First-principles data

Q: What does r2SCAN ΔSCF on r2SCAN+rVV10 geometries give for a surface Zn atom (bonded to 3 O, and to O of the adsorbate; 1.3 Å below the adsorbate-free surface's top heavy atom) beside adsorbed atomic O on ZnO(0001) (wurtzite, hydroxylated, 5.6 bridging OH/nm²) (surface coverage 0.92 nm⁻²) (remark: the slab has an unscreened polarization field; the slab's own field lowers the top's lines by roughly 0.2 eV against the substrate's; a bond of the surface opens)?
A: The binding energy offset of the zinc 2p3/2 photoemission peak from the substrate's own peak is 0.41 eV and the initial-state contribution to the Zn 2p3/2 core-level shift relative to the substrate peak is 0.21 eV.